orthorhombic Ti-Mo-Co compound TiMoCo [Ima2] by r2SCAN meta-GGA → calculated VBM–CBM gap 0.00 eV